Simulation summary

Ta(CH3)(NH2)Cl2 adsorbed on the N-terminated (10-11) surface of ε-TaN; optB88-vdW//rev-vdW-DF2 (remark: the same calculation in rev-vdW-DF2 missed its lab check; some starts fell apart, so it may be short-lived); formation energy referenced to solid Ta and gas-phase CH4, HCl, NH3 and H2 -5.38 eV
gaseous MoF, name: molybdenum monofluoride; ωB97M-V//ωB97X-D3(BJ) (remark: a ground state's spin is unsure); Mo 5s character of the added electron's orbital in the geometry-optimised anion 86 %; excess-electron orbital weight outside the occupied free-atom shells (relaxed anion) 10 %; r_rms (added-electron orbital, anion at its optimized geometry) 2.7 Å
SiHBr(ads) → SiBr(ads) + H(ads) on Si-terminated C54-phase TiSi2(111); harmonic transition-state theory on r2SCAN+rVV10//rev-vdW-DF2 (remark: the same calculation in rev-vdW-DF2 missed its lab check on barriers); lg(k_fwd/s⁻¹) at 200 °C 6.9; lg(k_fwd/s⁻¹) at 300 °C 7.9; lg(k_fwd/s⁻¹) at 400 °C 8.7; log10(k_rev/s⁻¹) at 300 °C, per site at unit coverages 8.9
amorphous InGaZnO4 (cooled at 3 K/ps), O atom (bonded to 1 In, 1 Ga and 2 Zn; to 1 In, 1 Ga and 1 Zn without the defect; 3.80 Å from the defect) at an O vacancy (charge 0; the missing O was bonded to 1 In and 2 Ga; nearest metals Ga at 1.7 Å, In at 1.9 Å, Ga at 2.4 Å, In at 3.3 Å and Ga at 3.4 Å); r2SCAN (remark: such values missed their lab check; a learned potential made the glass); C_Q(¹⁷O) -2.20 MHz; quadrupolar asymmetry parameter ηQ 0.62
clean (110)-oriented RuAl surface, O atom (bonded to H and O, and to Ru of the surface) of intact adsorbed H2O2, surface concentration Γ = 1.00 nm⁻²; RPBE ΔSCF on r2SCAN+rVV10 geometries (remark: its lab check passed, but had no case like this; at best metastable, as a reacted form is lower); BE(O 1s) relative to the Fermi edge with single-line experimental calibration 533.08 eV
the reaction CoHCl* + H* → CoCl* + H2* on Co(0001); RPBE//rev-vdW-DF2 (remark: only an estimate, as no saddle converged); transition-state energy relative to the separately adsorbed reactants 0.60 eV
aqueous conversion of [Cu(C6H4NO2)(H2O)4]⁺ (octahedral, doublet, ligand bound by 1 carboxyl O and 1 ring N) to [Cu(C6H4NO2)(H2O)2]⁺ (square planar, doublet, ligand bound by 1 carboxyl O and 1 ring N), balanced by liquid water; ligand, in any protonation state: picolinate; r2SCAN-D4/SMD//B3LYP-D4 with no outer waters (remark: not checked against measurements); standard Gibbs energy change at 25 °C 11.2 kJ/mol
the gas-phase reaction Fe(C6H6)(chd) → Fe(chd) + C6H6, chd: 1,3-cyclohexadiene; a collision-limit estimate on PBE0-D3(BJ) (remark: not checked against measurements); maximum possible log10 k∞ at 200 °C, k∞ in s⁻¹ 0.7; maximum possible log10 k∞ at 300 °C, k∞ in s⁻¹ 4.1; maximum possible log10 k∞ at 400 °C, k∞ in s⁻¹ 6.5
gaseous Ru(allyl)2(cod)⁺, doublet, cation of: bis(allyl)(1,5-cyclooctadiene)ruthenium; ωB97X-D3(BJ); minimum Ru–C distance between central atom and ligand 2.172 Å; maximum Ru–C distance (central atom to ligand) 2.427 Å; allyl-Ru-allyl angle 102 degrees; smallest allyl-Ru-cod angle 127 degrees; largest allyl-Ru-cod angle 131 degrees
gas-phase dissociation HfEtCl → HfCl + C2H5; ωB97M-V//ωB97X-D3(BJ) (remark: not checked against measurements; the spin-orbit correction may lower a closed shell slightly too much); 0 K bond dissociation energy 2.90 eV
gaseous GaH3(C2H4), name: (ethylene)trihydridogallium; binary-encounter-Bethe (BEB) theory on Hartree-Fock orbitals with an ωB97M-V threshold (remark: not checked against measurements); peak total electron-impact ionisation cross-section 9.49 Å²; electron impact energy at maximum σ_ion 70 eV
Cl on O's site in amorphous In-Zn oxide (In:Zn = 1:1), at an O site originally bonded to In at 2.08 Å, In at 2.12 Å, In at 2.15 Å, Fermi level at the conduction band minimum, against ½Cl2 and ½O2; HSE06 (remark: a learned potential made the glass; not checked against measurements; one site in one model; may include the glass's own relaxation; includes a lasting rearrangement of the glass); defect formation energy E^f[X^q] for q = +1 1.30 eV
Hf-alloyed SrTiO3 perovskite with 1 Hf on the Ti sublattice per 4 formula units, (001)-oriented film under +3% epitaxial strain, P2 symmetry, pseudocubic axes a ≤ b, monodomain at 0 K and fixed strain; LDA (remark: the same calculation in r2SCAN+rVV10 missed its lab check; a very soft mode makes the permittivity uncertain normal to the film; for one orientation of the dopants; the cell is polar, so this may be a frozen ferroelectric's response; its symmetry isn't settled; omits the quantum motion that keeps real SrTiO3 non-polar); ⟨εs⟩ 90.8; static dielectric constant perpendicular to the film 175; εs along a 48.8; static εr along b 48.8; c-axis static dielectric constant 175
(100)-oriented HfF4 surface, reaction Hf* + 4 F* + Hacnac(g) → Hf vacancy + HfF3(acnac)(g) + HF(g) (acnac = 4-iminopent-2-en-2-olate) at a top Hf atom (originally bonded to 6 F), 1.52 nm² supercell; rev-vdW-DF2//r2SCAN+rVV10 (remark: r2SCAN+rVV10 missed its lab check on which materials etch); overall reaction energy per atom removed 2.55 eV
the gas-phase dissociation VOBr⁻ → VBr + O⁻; ωB97M-V//ωB97X-D3(BJ) (remark: not checked against measurements; unsure, as CCSD(T) disagrees); D(0 K) 6.57 eV
amorphous SiO2 with 4.1 OH per nm², tris(acetylacetonato)ruthenium adsorbed on a full inhibitor layer of acetic acid (bound by AcOH + OH* → C2H3O2* + H2O; 3.4 per nm²), 1.45 nm² cell, gas at 10 Pa; transition-state theory on optB88-vdW//r2SCAN+rVV10 (remark: not checked against measurements; crowded by its periodic images; one patch of a glass that a learned potential made; the slab has a lower form; with estimated vibrations); log10 θeq of the intact molecule at 250 °C, neglecting reactions -0.2
the gas-phase reaction Si(OCH3)3(CH2CH2CH3) + HOSiH2OSiH2OH → Si(OCH3)2(CH2CH2CH3)(OSiH2OSiH2OH) + CH3OH, second reactant: a molecular model of a pair of neighbouring silanols; surface modeled: silica; ωB97M-V//ωB97X-D3(BJ) (remark: not checked against measurements); enthalpy change from reactants to products at 298 K -43.8 kJ/mol; ΔG of reaction at 100 °C and 1 bar -28.3 kJ/mol; ΔG of reaction at 200 °C and 1 bar -23.9 kJ/mol; ΔG of reaction at 300 °C and 1 bar -19.4 kJ/mol; ΔG of reaction at 400 °C and 1 bar -14.8 kJ/mol
one Pd atom on free-standing monolayer 1H-MoTe2 with one Te vacancy in the upper face; HSE06+rVV10 on r2SCAN+rVV10 geometries (remark: not checked against measurements); Ea for penetration of the sheet from above, from the landing site 3.38 eV; through-sheet diffusion barrier from below, starting at the landing site 1.44 eV
elementary step NH2NH* + * → NHNH* + H* on Rh(211); harmonic transition-state theory on r2SCAN+rVV10//rev-vdW-DF2 (remark: the same calculation in rev-vdW-DF2 missed its lab check on barriers; the slab's lower magnetic state isn't used); lg(k_fwd/s⁻¹) at 200 °C 5.2; lg(k_fwd/s⁻¹) at 300 °C 6.7; lg(k_fwd/s⁻¹) at 400 °C 7.7; log10(k_rev/s⁻¹) at 300 °C, per site at unit coverages 1.8
wurtzite AlN with Mg on 8.33% of the cation sites and Hf on 8.33% of the cation sites, (0001) film at +3% biaxial strain, one quasi-random Al40Mg4Hf4N48 cell; PBEsol (remark: not checked against measurements); unit-cell edge length a 3.275 Å; c-axis lattice parameter 4.861 Å
NH3-assisted Ti-O hydrolysis step in aqueous etching of TiO2 (modeled by the Ti(OH)3-OTi(OH)3 cluster), 1 M etchant, +3 explicit H2O, hydrolytic cleavage; ωB97M-V/SMD//B3LYP-D4 (remark: this method missed its lab check; includes the metal's uptake of water; the metal may hold too few waters; forms with a further bridge, which can be much lower, were left out); electronic energy of the reactant complex relative to the isolated reactants -93.5 kJ/mol; TS electronic energy relative to free reactants (Ti-O bond breaking) -57.1 kJ/mol; electronic energy change from the isolated reactants to the product complex -69.4 kJ/mol
gas-phase reaction ScCp2F → ScCp2 + F; r2SCAN-D4//PBE0-D3(BJ) (remark: not checked against measurements); bond dissociation enthalpy (BDE) at 298 K 625.8 kJ/mol
gas-phase conversion of MoO2Cl2 to MoO2(NH2NH)Cl via protonolysis by N2H4 with release of HCl; ωB97X-D3(BJ); reacting Mo-Cl bond length in reactant 1 2.24 Å; Mayer bond order of the reacting Mo-Cl bond in the first reactant 1.00; first reactant's Hirshfeld charge on molybdenum 0.89 e; second reactant's reacting H–N bond length 1.02 Å; MBO(H–N) for the reacting bond in the second reactant 0.99
F at the coincidence interface of Rh(111) with cubic (3C) SiC(111) terminated by Si, 0.75 nm² of interface per solute atom, surface cell ratio 4:3, relative rotation 30°, residual SiC strain 0.7% / 0.7%; RPBE (remark: not checked against measurements; an idealized interface, with no sites tried inside the SiC); min E_seg vs. substitutional solute in bulk Rh (E_seg < 0: segregation favored) -2.17 eV
cubic BN (boron nitride) (space group F-43m), glide on (111) with slip vector 1/2[1-10], shuffle set, free-electron concentration of 10×10²⁰ cm⁻³; PBEsol on r2SCAN geometries (remark: not checked against measurements); unstable stacking energy, atoms relaxed laterally as well as along the fault normal 6119 mJ/m²
clean GaN(0001)-2×2 with Ga adatoms, band of the antisymmetric stretch of H bonded to two Ga (mixed with the symmetric stretch of H bonded to two Ga; one mode per cell) at the reacting site after the step H2O(g) → OH* + H* (at an adatom and the nearest rest atom (bare Ga and bare Ga)), 1.0 nm² surface cell; r2SCAN+rVV10 (remark: not checked against measurements; the product may have lower forms); IR band intensity per simulation cell (electric field along the surface normal) 11 km/mol
the reaction CH3C(C)CHC(CH3)CH2O* + O* → CH3C(C)CHC(CH3)CHO* + OH* on Ru(0001); RPBE//rev-vdW-DF2 (remark: not checked against measurements); ΔrE for separately adsorbed species 0.38 eV
α-AlF3(01-12) at the hexacoordinated surface site, ligand transfer F* + HCl → Cl* + HF, which hands Cl to a top Al atom (originally bonded to 6 F), 1.92 nm² supercell; r2SCAN+rVV10 (remark: this method missed its lab check on barriers; a higher saddle may lie on the way; a lower path may exist; the barrier may be largely the molecule's release from another site; the saddle may be that of another motion); intrinsic activation energy (relative to the adsorbed reactant) 1.44 eV; saddle-point energy relative to the separated reactants 0.32 eV; energy barrier of the back reaction from the adsorbed products 1.47 eV; overall barrier including desorption (largest rise from any state to a later one) 1.50 eV
CFBr⁺ formation from gas-phase CFClBr (e⁻ + CFClBr → CFBr⁺ + Cl + 2e⁻); CCSD(T)//ωB97X-D3(BJ) (remark: not checked against measurements); 0 K thermochemical limit for the reaction 12.36 eV
MoOCl3 adsorbed on the O-precovered (12.1 nm⁻²), Si-terminated (112) surface of tetragonal MoSi2, supercell area of 1.24 nm²; rev-vdW-DF2 (remark: this method missed its lab check on clean surfaces; the surface itself rearranges; it may split as it lands; an adsorbed state may be short-lived; the layer has a lower arrangement that the search missed; may include a further rebuilding of the surface; it binds differently on the clean surface); ΔE_ads relative to the clean surface (positive = weaker adsorption) 2.53 eV
β-silicon nitride, N_i defect, total magnetization (μB): 1 for q = 0, 0 for q = -1, metastable minimum for q = 0; r2SCAN (remark: from an extrapolated curve; such values missed their lab check); ΔE_rel at q = 0, initial geometry q = -1 1.28 eV; Huang–Rhys factor for lattice relaxation after the charge-state change -1 → 0, evaluated in charge state 0 26
first transition state of Si-N bond breaking in the wet etching of SiCN by aqueous OH⁻ (cluster model Si(CH2SiH3)(OH)2-NHSiH3), 3 further explicit waters, etchant at 1 mol/L, associative path; at this point: Si-O forms; B3LYP-D4/C-PCM; Si–N distance to the leaving group 1.725 Å; imaginary frequency (absolute value) 151 1/cm; length of the forming Si–O bond 2.430 Å; angle between the incoming and leaving groups at the reaction center 80 °